Computed values

According to DFT-r2SCAN, a Ptᵢ center in ordered In₀.₅Al₀.₅P (space group P4̄m2) has a distance between Pt and its nearest neighbor P in the +2 charge state of 2.17 angstrom, a distance between Pt and its nearest neighbor P in the +1 charge state of 2.25 angstrom and a distance between Pt and its nearest neighbor P in the 0 charge state of 2.35 angstrom.